DFT results

[r²SCAN] orthorhombic EuAuIn2 (space group Cmcm, no. 63), Au-197 Moessbauer spectrometry: Au Mössbauer ΔEQ = -0.62 mm/s, electric field gradient Vzz at Au = -5.16 ×10²¹ V/m², quadrupole asymmetry parameter for gold = 0.93
[r²SCAN] trigonal BaPtIO6 (space group P312, no. 149): magnetization M = 0.00 μ_B/atom
[r2SCAN0] thiospinel CuV2S4: ΔEf = -1.24 eV atom⁻¹
[r²SCAN] CaIr2Al9 (space group P6/mmm): absolute value of eQV_zz/h at the iridium nucleus = 85.5 MHz, highest-frequency Ir NQR line = 42.7 MHz
[r²SCAN] hexagonal Hf3CuAu2Al3 (space group P-62m, no. 189): absolute value of eQV_zz/h at the copper nucleus = 1.17 MHz, highest-frequency Cu NQR line = 0.586 MHz, electric field gradient Vzz at Au = -23.6 ×10²¹ V/m², quadrupole asymmetry parameter for gold = 0.00, absolute value of eQV_zz/h at the gold nucleus = 312 MHz, highest-frequency Au NQR line = 156 MHz
[HSE06+SOC] junction between In0.5Ga0.5As0.1875P0.375Sb0.4375 and In0.8125Al0.1875As0.6875P0.3125, coherently strained to (001)-oriented In0.4375Ga0.5625As: electron barrier from the first layer into the second layer = -0.187 eV, hole barrier from the first layer into the second layer = 0.554 eV, theoretical bandgap of the first layer = 0.684 eV
[r2SCAN+U] FeVMoO7 (space group P-1), at 300 K: cutoff frequency for 50% of the phonon heat transport = 81 cm^-1
[r²SCAN] orthorhombic WIr2Al8 (space group Immm, no. 71), Ir-193 Moessbauer spectrometry: Ir Mössbauer ΔEQ = 2.89 mm/s, electric field gradient Vzz at Ir = 16.3 ×10²¹ V/m², quadrupole asymmetry parameter for iridium = 0.98
[r²SCAN] V3Rh2Ir (space group Cmmm), 193Ir Mössbauer spectrum: Ir Mössbauer ΔEQ = 1.35 mm/s, electric field gradient Vzz at Ir = 8.60 ×10²¹ V/m², quadrupole asymmetry parameter for iridium = 0.31
[r²SCAN] triclinic Ag2CuAuF6 (space group P-1, no. 2): electric field gradient Vzz at Au = 5.71 ×10²¹ V/m², quadrupole asymmetry parameter for gold = 0.51, absolute value of eQV_zz/h at the gold nucleus = 75.6 MHz, highest-frequency Au NQR line = 39.4 MHz
[r²SCAN] orthorhombic MgIrPdGa (space group Pmmm, no. 47): electric field gradient Vzz at Ir = -4.73 ×10²¹ V/m², quadrupole asymmetry parameter for iridium = 0.05
[r²SCAN] monoclinic Ba2GaSn (space group P21/m, no. 11): TCW = -11 K
[r2SCAN with HSE06 band edges] zincblende Ge0.5Si0.5 (space group F-43m, no. 216), F interstitial: E(+1/−1) - E_VBM = 0.34 eV
[r2SCAN with HSE06 band edges] MgTi2O2(PO4)2 (space group P21/c), interstitial O: E(+2/+1) - E_VBM = 1.21 eV
[r2SCAN+SOC] hexagonal Nb2Fe3Sn (space group P63/mmc, no. 194): μ_orb of Nb (spins ∥ c) = 0.002 Bohr magnetons, μ_orb of Fe (spins ∥ c) = 0.054 Bohr magnetons, orbital moment μL of Fe for spins parallel to the a axis = 0.058 Bohr magnetons
[r2SCAN+SOC] tetragonal Ni5Pt4Cu4 (space group I4/m, no. 87): magnetocrystalline anisotropy energy per unit volume = 0.91 MJ/m³, magnetic anisotropy ΔE = 0.18 meV per magnetic atom, anisotropy field = 6.6 T, magnetic hardness parameter = 3.06, theoretical maximum energy product = 24 kJ/m³
[r2SCAN+SOC] trigonal Ta2NbFe8Al (space group P3m1, no. 156): magnetocrystalline anisotropy energy per unit volume = -1.77 MJ/m³, magnetic anisotropy ΔE = -0.22 meV per magnetic atom
[r²SCAN] hexagonal Mg3Ir (space group P63cm, no. 185): lowest-energy plasmon = 13.38 eV, width of the hyperbolic frequency range = 0.00 eV
[r2SCAN+U+rVV10] MoS2Cl3 (space group P21/c): ⟨V_Bader⟩(Mo) = 11.6 Å³, ⟨V_Bader⟩(S) = 21.3 Å³, ⟨V_Bader⟩(Cl) = 27.6 Å³
[r2SCAN+rVV10 with HSE06 band edges] single-layer bismuth oxybromide on a tungsten(100) electrode (remark: this method failed a lab check: a barrier's change between two contacts, against spectra): φBn = -0.817 eV
[r²SCAN] hexagonal Sc6ZnSn2 (space group P-62m, no. 189): Curie transition temperature = 482 K, spin-wave exchange stiffness D = 863 meV Å², magnetic exchange stiffness (Aex) = 7.8 pJ/m
[r²SCAN] amorphous Ti0.7Sc0.3O1.85 on GaN (remark: a learned potential made the glass): density of the insulating layer = 3.511 g/cm3, ion-clamped dielectric constant of the insulator = 4.641
[r2SCAN with HSE06 band edges] rhombohedral Ba3Sc4O9 (space group R-3m, no. 166), Sm substitutional on Sc, 6c site (0, 0, 0.16), most favorable growth conditions for this defect (remark: further charges may be stable): formation energy (EF = Eg/2) = 0.48 eV
[r2SCAN with HSE06 band edges] orthorhombic PbUO4 (space group Pbcm, no. 57), Pb on the U site, at the chemical potential limit most favorable to the defect: formation energy at the VBM for charge state +2 = 2.85 eV, formation energy at the VBM for charge state 0 = 3.77 eV, formation energy at the VBM for charge state -2 = 4.37 eV
[r2SCAN with HSE06 band edges] triclinic ordered Hf0.5Ti0.5O2 (space group P-1, no. 2), Ce substitutional on Hf, at the chemical potential limit most favorable to the defect (remark: further charges may be stable): formation energy (EF = Eg/2) = 0.52 eV
[HSE06+SOC] monoclinic Ba4Bi3SbO12 (space group C2/m, no. 12): undoped Seebeck coefficient at 600 K = -125 μV/K
[r²SCAN] hexagonal FeWN2 (space group P63/mmc, no. 194): Drude plasma energy ħΩ_p = 2.18 eV, vF,rms = 3.17 ×10⁵ m/s, bulk resistivity × electron mean free path = 35.2 ×10⁻¹⁶ Ω m², minimum plasma frequency = 0.58 eV, maximum plasma frequency = 2.63 eV, ρλ product along the best axis = 24.1 ×10⁻¹⁶ Ω m²
[r²SCAN] NbIr2Cu (space group I4/mmm), 193Ir Mössbauer spectrum: Ir Mössbauer ΔEQ = 2.25 mm/s, electric field gradient Vzz at Ir = 14.6 ×10²¹ V/m², quadrupole asymmetry parameter for iridium = 0.00
[r2SCAN+SOC] monoclinic ZrCrFe (space group C2/m, no. 12): orbital moment μL of Zr for spins parallel to [0.30 0 1] = -0.009 Bohr magnetons, orbital moment μL of Fe for spins parallel to [0.30 0 1] = 0.045 Bohr magnetons, orbital moment μL of Zr for spins parallel to [1 0 0.06] = -0.007 Bohr magnetons, orbital moment μL of Fe for spins parallel to [1 0 0.06] = 0.046 Bohr magnetons
[r2SCAN+rVV10] monoclinic ordered Cs1.5Na0.5AuAs (space group Pm, no. 6), Au-197 Moessbauer spectrometry: Au Mössbauer ΔEQ = -5.53 mm/s, electric field gradient Vzz at Au = -52.0 ×10²¹ V/m², quadrupole asymmetry parameter for gold = 0.12
[r²SCAN] SrLaIr (space group P21/m), 193Ir Mössbauer spectrum: Ir Mössbauer ΔEQ = -0.66 mm/s, electric field gradient Vzz at Ir = -4.24 ×10²¹ V/m², quadrupole asymmetry parameter for iridium = 0.29
[r2SCAN+rVV10] orthorhombic CsHgScSe3 (space group Cmcm, no. 63): absolute value of eQV_zz/h at the mercury nucleus = 166 MHz, highest-frequency Hg NQR line = 85.6 MHz